Calculated properties

Fe2 O5 Ti1 (Cmcm)
functional: r2SCAN+U
OH adsorption free energy: 1.52 eV
η_OER: 1.00 V
reaction free energy of the OH* → O* step: 2.23 eV
absolute deviation of ΔG_O − ΔG_OH from 1.6 eV: 0.63 eV